Calculated properties

H-terminated Ge(100)-(2×1) (one H per dimer atom) vs. a-SiO₂ (4.1 OH/nm²), initial uptake of tricarbonyl(trimethylenemethane)ruthenium with no inhibitor, precursor supplied at 10 Pa / transition-state theory on r2SCAN+rVV10 (no better than guessing on published processes) (remark: this method missed its lab check on sticking probabilities; first steps on ideal surfaces, not a film's selectivity; one patch of a glass that a learned potential made; the reference surface relaxed to a lower form; the slab has a lower form; this approach missed its lab check on selectivity) / log10 relative uptake rate (H-terminated Ge vs. SiO₂, 150 °C) -8.9